Formula  System  Theory  Remark  Activation energy (E_a) relative to the adsorbed reactant state [eV]
the reaction Ir(CH2CHCHCH2)(Cp)* → Ir(CH2CHCHCH2)* + (Cp)* on Ir(111) precovered with 1.9 (Cp) per nm²  1.61 nm² cell  r²SCAN+rVV10//rev-vdW-DF2  the same calculation in rev-vdW-DF2 missed its lab check on clean surfaces' barriers; the layer has a lower arrangement that the search missed; DFT didn't follow the whole path  1.09